1. Li3Mg (space group Fm-3m): PET-OMAD-S (machine-learned potential) average volume per atom 19.9 Å³/atom